crystal & space group & system & method & remark & result \\
\hline
monoclinic CoSc$_{2}$Si$_{2}$ & C2/m & Bi incorporated on the Si sublattice (next to 1 Co, 7 Sc and 1 Si), 12.5% Bi & r²SCAN & - & density of states N(E) averaged over approximately E$_{F}$ ± 0.4 eV 0.621 states/eV per atom \\
orthorhombic Ba$_{2}$CdAsBi & Cmc2$_{1}$ & (110) slab, 18.3 Å film & HISS & - & theoretical VBM–CBM gap 0.92 eV \\
RbCdBiBr6 & P312 & - & HSE06 & - & lattice constant a 7.351 Å; unit-cell edge length c 7.644 Å; volumetric mass density 4.114 g/cm³; average nearest-neighbor distance ⟨d$_{NN}$⟩ 2.886 Å; average distance between Br and its 2 nearest neighbours 2.836 Å \\
SnGe3 & P2/m & - & PBEsol & - & ΔH$_{f}$ 0.05 eV atom⁻¹ \\
tetragonal MnSrSb$_{2}$ & P4/nmm & (101) slab, 4.1 Å film & LDA & not the ground state; doubtful: it includes the strain energy of another functional's geometry & specific surface energy 0.81 J m⁻² \\
RuAgBi2O6 & R3 & - & HSE06 & - & theoretical width of the largest electronic gap close to E$_{F}$ 1.485 eV; theoretical E$_{gap}$ (HOMO-LUMO) 1.485 eV; maximum atom-resolved spin moment 1.745 μB \\
trigonal Pb$_{2}$K$_{2}$Ge$_{2}$O$_{7}$ & P$\bar{3}$ & - & HSE06 & - & theoretical VBM–CBM gap 4.23 eV \\
In3Se4 & R-3m & Ta substituting for In (6-fold site), 16.7% Ta & BEEF-vdW & - & density of states N(E) averaged over approximately E$_{F}$ ± 0.4 eV 0.507 states/eV per atom \\